bare W(110) surface, Si2Cl6 adsorbed on a full inhibitor layer of butanethiol (bound by BuSH → C4H9* + S* + ½ H2; 2.7 per nm²), 1.48 nm² cell; r²SCAN+rVV10; d<sub>min</sub>(Cl_molecule–H_inhibitor) 2.75 angstrom; elevation of the precursor's Si above the highest non-hydrogen atom of the undisturbed layer 1.7 angstrom; Bader charge of the adsorbate -0.02 e